Computed values

With DFT-PBEsol, we obtain for In2Ga2P3Bi (space group R3m) a bulk modulus B0 of 61 GPa. With DFT (LDA), we obtain for orthorhombic Ag3Sn (space group Pmm2) (remark: doubtful: the k-mesh, or the interpolation on it, may be too coarse) an average DOS within approximately ±0.2 eV of the Fermi level of 0.290 states/eV per atom.